DFT results

DFT (r2SCAN) predicts that tungsten-doped α-Ga2O3 (R-3c), 6.25% Ga-site substitution, 2.6×10²¹ cm⁻³ (periodic array of neutral dopants, at the undoped r2SCAN lattice) (remark: not checked against measurements) has a ⟨Δa/a⟩ expected on full cell relaxation of 0.602 %, a stress-free strain along c of 0.433 %, an eigenstrain perpendicular to the c axis of 0.686 %, a fractional lattice constant change divided by dopant number density of 2.32 Å³ and a calculated lattice-strain contribution to the doping-induced band gap change of -0.206 eV. DFT (r2SCAN) gives AlAs (space group F-43m) doped with 6.8×10²⁰ cm⁻³ Te occupying 3.12% of the As sublattice (periodic array of neutral dopants, at the undoped r2SCAN lattice) (remark: not checked against measurements) a ⟨Δa/a⟩ expected on full cell relaxation of 0.201 %, a fractional lattice constant change divided by dopant number density of 2.95 Å³ and a calculated lattice-strain contribution to the doping-induced band gap change of 0.009 eV. DFT (r2SCAN) predicts that aluminum-doped diamond (Fd-3m, 1.56% of C sites substituted, 2.8×10²¹ cm⁻³) (periodic array of neutral dopants, at the undoped r2SCAN lattice) has a ⟨Δa/a⟩ expected on full cell relaxation of 0.944 % and a fractional lattice constant change divided by dopant number density of 3.41 Å³. DFT (r2SCAN) gives GaAlAs2 (P-4m2) with a substitutional Cd concentration of 3.4×10²⁰/cm³ (3.12% of Ga lattice sites) (ordered alloy, periodic array of neutral dopants, at the undoped r2SCAN lattice) (remark: not checked against measurements) a ⟨Δa/a⟩ expected on full cell relaxation of 0.106 %, a stress-free strain along c of 0.119 %, an eigenstrain perpendicular to the c axis of 0.099 %, a fractional lattice constant change divided by dopant number density of 3.10 Å³ and a calculated lattice-strain contribution to the doping-induced band gap change of -0.011 eV. DFT (r2SCAN) gives ZnTe (F-43m) with In on 6.25% of the Zn sites (1.1×10²¹ cm⁻³) (periodic array of neutral dopants, at the undoped r2SCAN+rVV10 lattice) (remark: not checked against measurements) a ⟨Δa/a⟩ expected on full cell relaxation of 0.823 %, a fractional lattice constant change divided by dopant number density of 7.40 Å³ and a calculated lattice-strain contribution to the doping-induced band gap change of -0.127 eV. DFT (r2SCAN) predicts that anatase TiO2 (I41/amd) doped with Hf on 6.25% of the Ti sites (1.8×10²¹ cm⁻³) (periodic array of neutral dopants, at the undoped r2SCAN lattice) (remark: not checked against measurements) has a ⟨Δa/a⟩ expected on full cell relaxation of 0.444 %, a stress-free strain along c of 0.708 %, an eigenstrain perpendicular to the c axis of 0.312 %, a fractional lattice constant change divided by dopant number density of 2.43 Å³ and a calculated lattice-strain contribution to the doping-induced band gap change of -0.001 eV. DFT (r2SCAN) gives GaP (space group F-43m) doped with 3.9×10²⁰ cm⁻³ Si occupying 1.56% of the P sublattice (periodic array of neutral dopants, at the undoped r2SCAN lattice) (remark: not checked against measurements) a ⟨Δa/a⟩ expected on full cell relaxation of 0.046 %, a fractional lattice constant change divided by dopant number density of 1.19 Å³ and a calculated lattice-strain contribution to the doping-induced band gap change of 0.002 eV.